Calculated properties

Task: estimate the GFN1-xTB (tight binding) result for WSe3 (space group Pm-3m) (biaxially strained by +1.6% in the (001) plane).
Answer: total energy per atom referenced to zero strain 9.310 meV per atom and mean biaxial stress (tension positive) 3.024 GPa

Q: What does AM05 give for Mg2ZnO3 (space group I4/mmm) (uniaxial strain ∥ [001]: -0.8%)?
A: The total energy per atom referenced to zero strain is 0.366 meV per atom and the axial stress under uniaxial loading (tensile positive) is -1.922 GPa.

Task: estimate the r²SCAN result for SiGe (space group R-3m) (-0.75% biaxial strain in the (0001) plane).
Answer: total energy per atom referenced to zero strain 1.773 meV per atom and mean biaxial stress (tension positive) -1.606 GPa

Task: estimate the r²SCAN result for Pb3CdSnS5 (space group R3m) (uniaxial strain ∥ [0001]: -1%).
Answer: total energy per atom referenced to zero strain 0.465 meV per atom and axial stress under uniaxial loading (tensile positive) -0.593 GPa